- hematophanite (Pb4Fe3O8Cl): r2SCAN+U (remark: has imaginary modes; without LO-TO splitting) highest Γ-point phonon frequency 688 cm^-1
- BaSr2AlO4F (space group I4/mcm, tetragonal): r2SCAN (remark: without LO-TO splitting) highest Γ-point phonon frequency 730 cm^-1
- Ag5(AsO4)Se (space group P4/nmm): r2SCAN (remark: without LO-TO splitting) highest Γ-point phonon frequency 801 cm^-1
- BaP3 (space group P21/c): r2SCAN+rVV10 (remark: without LO-TO splitting) highest Γ-point phonon frequency 462 cm^-1
- BaLa2FeN4 (space group Cmcm, orthorhombic): r2SCAN (remark: has imaginary modes; without LO-TO splitting) highest Γ-point phonon frequency 657 cm^-1
- Ag4AuF5 (space group Immm, orthorhombic): r2SCAN (remark: has imaginary modes; without LO-TO splitting) highest Γ-point phonon frequency 442 cm^-1
- PtScF6 (space group P-1): r2SCAN (remark: without LO-TO splitting) highest Γ-point phonon frequency 619 cm^-1
- kesterite AgCuZnSnSe4: r2SCAN+rVV10 (remark: without LO-TO splitting) highest Γ-point phonon frequency 221 cm^-1